Compound & Case & Theory & Remark & ¹⁷O quadrupole coupling C_Q (eQV_zz/h) [MHz] \\
\hline
InGaZnO$_{4}$ quenched into the amorphous state at 3 K ps⁻¹ & O atom (bonded to 2 In and 1 Ga; 3.77 Å from the defect) at an O vacancy holding one H (charge +1; as H on metal; the missing O was bonded to 2 Ga and 1 Zn; nearest metals Ga at 1.8 Å, Ga at 2.0 Å, Zn at 2.7 Å, Zn at 2.9 Å and Zn at 3.2 Å) & LAK on r²SCAN geometries & such values missed their lab check; a learned potential made the glass & 5.41 \\